DFT results

At the a mean-field microkinetic model on RPBE//rev-vdW-DF2 (worse than guessing on published processes) level, thermal ALD of rhodium films on Rh(211) from the β-diketonate precursor Rh(acac)(CO)$_{2}$ with H$_{2}$O as the second reactant (doses: 10 Pa for 2 s then 100 Pa for 10 s, with 5 s purges, acac: acetylacetonate) (remark: this model missed its lab check; every site acts as a step edge in the model; the precursor already loosens a ligand as it lands; the model has no sink for the precursor's carbon, so any that stays limits growth; saturation is unsure, as dense layers rebuild the surface; self-limited growth) shows a net Rh growth per cycle (200 °C) of 3.3 atoms/nm², a net Rh growth per cycle (300 °C) of 4.1 atoms/nm² and a net Rh growth per cycle (400 °C) of 4.2 atoms/nm².